DFT results

Formula & Symmetry & Theory & Result & expt. \\
\hline
Fe$_{3}$Rh & Fm-3m, cubic & PBE & crystallographic density D$_{x}$ 8.81 g/cm3; E$_{hull}$ (compound itself excluded from the hull) 16 meV/atom; cohesive energy E$_{c}$ 5.13 eV/atom; total density of states (TDOS) at E$_{F}$ 0.54 per eV per atom & - \\
AsCuHg$_{2}$Se$_{4}$ & Cmc2$_{1}$, orthorhombic & r2SCAN+rVV10 & crystallographic density D$_{x}$ 7.08 g/cm3; E$_{hull}$ (compound itself excluded from the hull) 22 meV/atom; cohesive energy E$_{c}$ 2.62 eV/atom & - \\
CaCu5-type Co$_{5}$Y & - & r2SCAN & crystallographic density D$_{x}$ 7.68 g/cm3; E$_{hull}$ (compound itself excluded from the hull) 16 meV/atom; cohesive energy E$_{c}$ 4.71 eV/atom; total density of states (TDOS) at E$_{F}$ 0.87 per eV per atom & density 7.6 g/cm³ (X-ray density) \\
L10 IrTa & - & r2SCAN & crystallographic density D$_{x}$ 19.58 g/cm3; E$_{hull}$ (compound itself excluded from the hull) -3 meV/atom; cohesive energy E$_{c}$ 8.19 eV/atom; total density of states (TDOS) at E$_{F}$ 0.68 per eV per atom & - \\
CuGeO$_{3}$ & Cc, monoclinic & rev-vdW-DF2 & crystallographic density D$_{x}$ 5.47 g/cm3; E$_{hull}$ (compound itself excluded from the hull) 147 meV/atom & CuGeO3 (Pmma): density 5.1 g/cm³ (300 K) \\
Ac$_{6}$CoGaIn & Immm, orthorhombic & r2SCAN & crystallographic density D$_{x}$ 8.19 g/cm3; E$_{hull}$ (compound itself excluded from the hull) 35 meV/atom; cohesive energy E$_{c}$ 3.71 eV/atom; total density of states (TDOS) at E$_{F}$ 0.81 per eV per atom & - \\
LiO$_{4}$Rb$_{4}$Tl & I222, orthorhombic & r2SCAN & crystallographic density D$_{x}$ 5.10 g/cm3; E$_{hull}$ (compound itself excluded from the hull) 45 meV/atom; cohesive energy E$_{c}$ 3.08 eV/atom & - \\
BrNbS & R3m, rhombohedral & optB86b-vdW & crystallographic density D$_{x}$ 5.11 g/cm3; E$_{hull}$ (compound itself excluded from the hull) 10 meV/atom & - \\
AsRhYb & P-62m, hexagonal & r2SCAN & crystallographic density D$_{x}$ 10.76 g/cm3; cohesive energy E$_{c}$ 4.57 eV/atom; total density of states (TDOS) at E$_{F}$ 1.62 per eV per atom & - \\
Al$_{3}$GaN$_{4}$ & P3m1, trigonal & r2SCAN & crystallographic density D$_{x}$ 4.03 g/cm3; E$_{hull}$ (compound itself excluded from the hull) 5 meV/atom; cohesive energy E$_{c}$ 5.48 eV/atom & - \\
AlF$_{5}$Sr & C2/c, monoclinic & r2SCAN & crystallographic density D$_{x}$ 3.42 g/cm3; E$_{hull}$ (compound itself excluded from the hull) 46 meV/atom; cohesive energy E$_{c}$ 5.41 eV/atom & - \\
thortveitite-type Cr$_{2}$O$_{7}$P$_{2}$ & - & r2SCAN+U+rVV10 & crystallographic density D$_{x}$ 3.63 g/cm3; E$_{hull}$ (compound itself excluded from the hull) 56 meV/atom & - \\